DFT results

Cl substituting for Co at the Σ5 (310)[001] symmetric tilt grain boundary in fluorite CoSi2, 1.12 solute atoms per nm² / DFT (r2SCAN) (remark: not checked against measurements; a lower structure may exist) / segregation energy at the most favourable site relative to the corresponding bulk CoSi2 site, negative if bound: -0.75 eV